Compound & Functional & Remark & Result \\
\hline
P-4m2 InGaAs2(100) [zincblende (110)] on R-3 MgTiO3(10-14) & r2SCAN+rVV10 & - & work of separation (WoS) 0.618 J m-2; shortest interatomic distance across the interface 2.18 Å; interface dipole 0.288 eV \\
tetragonal BaO$_2$(001) deposited on tetragonal SrTiN$_2$(001) & r2SCAN+rVV10 & - & work of separation (WoS) 1.27 J m-2; shortest interatomic distance across the interface 2.34 Å; interface dipole 0.595 eV \\
orthorhombic Sc$_2$Se$_3$(001) deposited on cubic CaF$_2$(110) & r2SCAN+rVV10 & - & work of separation (WoS) 0.796 J m-2; shortest interatomic distance across the interface 1.97 Å; interface dipole 1.87 eV \\
rhombohedral Ba$_3$Nb$_2$O$_8$(01$\bar{1}$5) deposited on hexagonal WSe$_2$(0001), coincidence cell 2 & r2SCAN+rVV10 & - & work of separation (WoS) 0.369 J m-2; shortest interatomic distance across the interface 3.00 Å; interface dipole 0.0708 eV \\
tetragonal CuAl$_2$(110) deposited on hexagonal Ru(0001) & r2SCAN+rVV10 & - & work of separation (WoS) 4.52 J m-2; shortest interatomic distance across the interface 2.55 Å; ΔΦ (CuAl$_2$ relative to Ru) -0.674 eV \\
cubic TiN(100) deposited on tetragonal AcOCl(001) & r2SCAN+rVV10 & this method failed a lab check: work of separation & work of separation (WoS) 0.499 J m-2 \\
P21/c TaON(11-1) on P21/c Ag2SiS3(001), fit 2 & r2SCAN+rVV10 & - & work of separation (WoS) 0.522 J m-2; shortest interatomic distance across the interface 2.22 Å; interface dipole -0.116 eV \\
orthorhombic BaTiO$_3$(010) deposited on hexagonal In$_2$Se$_3$(10$\bar{1}$0) & r2SCAN+rVV10 & - & work of separation (WoS) 0.670 J m-2; shortest interatomic distance across the interface 2.10 Å; interface dipole -1.33 eV \\
cubic YP(100) deposited on hexagonal Mg(0001) & r2SCAN+rVV10 & - & work of separation (WoS) 0.959 J m-2; shortest interatomic distance across the interface 2.59 Å; ΔΦ (YP relative to Mg) 0.142 eV \\
α2-Ti$_3$Al(10$\bar{1}$0) deposited on orthorhombic BeSiN$_2$(100) & r2SCAN+rVV10 & this method failed a lab check: work of separation & work of separation (WoS) 3.77 J m-2 \\
cubic CaF$_2$(111) deposited on hexagonal BN(0001) & r2SCAN+rVV10 & - & work of separation (WoS) 0.279 J m-2; shortest interatomic distance across the interface 2.92 Å; interface dipole 0.312 eV \\
Ag(001) coating on Ta-terminated Ta$_2$N(0001) & r2SCAN+rVV10 & - & interfacial cleavage energy 3.25 J m-2; work of adhesion (capped at twice the metal surface energy) 2.59 J m-2; contact angle (CA) 0 degrees; interfacial spacing d 2.25 Å \\